r²SCAN shifted to the HSE06 gap run on monoclinic SrAlVO5 (C2/c) finished: photon energy hν at the 1 per micron onset of direct absorption = 4.06 eV, theoretical onset energy in excess of the band gap E_g = 0.19 eV, photon energy hν at the 10 per micron onset of direct absorption = 4.16 eV, optical absorption coefficient for vertical transitions at a wavelength of 589 nm = 0.00 per μm, ideal PCE at 0.5 μm absorber thickness (direct transitions only) = 0.0 %
r²SCAN+rVV10 shifted to the HSE06 gap run on monoclinic C11H17NO (C2) finished: photon energy hν at the 1 per micron onset of direct absorption = 5.20 eV, theoretical onset energy in excess of the band gap E_g = 0.16 eV, photon energy hν at the 10 per micron onset of direct absorption = 5.81 eV, optical absorption coefficient for vertical transitions at a wavelength of 589 nm = 0.00 per μm, ideal PCE at 0.5 μm absorber thickness (direct transitions only) = 0.0 %
r²SCAN+rVV10 shifted to the HSE06 gap run on monoclinic Fr2Li2P2S6 (C2/m) finished: photon energy hν at the 1 per micron onset of direct absorption = 3.94 eV, theoretical onset energy in excess of the band gap E_g = 0.25 eV, photon energy hν at the 10 per micron onset of direct absorption = 4.67 eV, optical absorption coefficient for vertical transitions at a wavelength of 589 nm = 0.00 per μm, ideal PCE at 0.5 μm absorber thickness (direct transitions only) = 0.1 %
r²SCAN+rVV10 shifted to the HSE06 gap run on C10H11N3O3 (Cc) finished: photon energy hν at the 1 per micron onset of direct absorption = 3.25 eV, theoretical onset energy in excess of the band gap E_g = 0.03 eV, photon energy hν at the 10 per micron onset of direct absorption = 3.36 eV, optical absorption coefficient for vertical transitions at a wavelength of 589 nm = 0.00 per μm, ideal PCE at 0.5 μm absorber thickness (direct transitions only) = 2.5 %
r²SCAN shifted to the HSE06 gap run on monoclinic KUO2(NO3)3 (C2/c) finished: photon energy hν at the 1 per micron onset of direct absorption = 4.79 eV, theoretical onset energy in excess of the band gap E_g = 0.00 eV, photon energy hν at the 10 per micron onset of direct absorption = 5.35 eV, optical absorption coefficient for vertical transitions at a wavelength of 589 nm = 0.00 per μm, ideal PCE at 0.5 μm absorber thickness (direct transitions only) = 0.0 %
r²SCAN+rVV10 shifted to the HSE06 gap run on orthorhombic Na2LiTlCl4 (Cmcm) finished: photon energy hν at the 1 per micron onset of direct absorption = 5.60 eV, theoretical onset energy in excess of the band gap E_g = 0.35 eV, photon energy hν at the 10 per micron onset of direct absorption = 5.65 eV, optical absorption coefficient for vertical transitions at a wavelength of 589 nm = 0.00 per μm, ideal PCE at 0.5 μm absorber thickness (direct transitions only) = 0.0 %
r²SCAN+U+rVV10 shifted to the HSE06 gap run on trigonal Cd2MnBr6 (P-31m) finished: photon energy hν at the 1 per micron onset of direct absorption = 4.43 eV, theoretical onset energy in excess of the band gap E_g = 0.58 eV, photon energy hν at the 10 per micron onset of direct absorption = 5.01 eV, optical absorption coefficient for vertical transitions at a wavelength of 589 nm = 0.00 per μm, ideal PCE at 0.5 μm absorber thickness (direct transitions only) = 0.0 %
r²SCAN shifted to the HSE06 gap run on trigonal AlThSbO6 (P312) finished: photon energy hν at the 1 per micron onset of direct absorption = 6.03 eV, theoretical onset energy in excess of the band gap E_g = 0.38 eV, photon energy hν at the 10 per micron onset of direct absorption = 6.56 eV, optical absorption coefficient for vertical transitions at a wavelength of 589 nm = 0.00 per μm, ideal PCE at 0.5 μm absorber thickness (direct transitions only) = 0.0 %
r²SCAN shifted to the HSE06 gap + SOC run on monoclinic CsBiBrF3 (C2/m) finished: photon energy hν at the 1 per micron onset of direct absorption = 4.39 eV, theoretical onset energy in excess of the band gap E_g = 0.24 eV, photon energy hν at the 10 per micron onset of direct absorption = 4.41 eV, optical absorption coefficient for vertical transitions at a wavelength of 589 nm = 0.00 per μm, ideal PCE at 0.5 μm absorber thickness (direct transitions only) = 0.0 %
r²SCAN+U shifted to the HSE06 gap run on orthorhombic AgNi2GaF8 (Cmmm) finished: photon energy hν at the 1 per micron onset of direct absorption = 3.81 eV, theoretical onset energy in excess of the band gap E_g = 0.48 eV, photon energy hν at the 10 per micron onset of direct absorption = 5.26 eV, optical absorption coefficient for vertical transitions at a wavelength of 589 nm = 0.00 per μm, ideal PCE at 0.5 μm absorber thickness (direct transitions only) = 0.2 %
r²SCAN shifted to the HSE06 gap run on RbYSi2O6 (C2/c) finished: photon energy hν at the 1 per micron onset of direct absorption = 7.15 eV, theoretical onset energy in excess of the band gap E_g = 0.33 eV, photon energy hν at the 10 per micron onset of direct absorption = 7.82 eV, optical absorption coefficient for vertical transitions at a wavelength of 589 nm = 0.00 per μm, ideal PCE at 0.5 μm absorber thickness (direct transitions only) = 0.0 %
r²SCAN+rVV10 shifted to the HSE06 gap run on monoclinic K2Sn3Br8 (C2/m) finished: photon energy hν at the 1 per micron onset of direct absorption = 3.50 eV, theoretical onset energy in excess of the band gap E_g = 0.28 eV, photon energy hν at the 10 per micron onset of direct absorption = 3.79 eV, optical absorption coefficient for vertical transitions at a wavelength of 589 nm = 0.00 per μm, ideal PCE at 0.5 μm absorber thickness (direct transitions only) = 1.3 %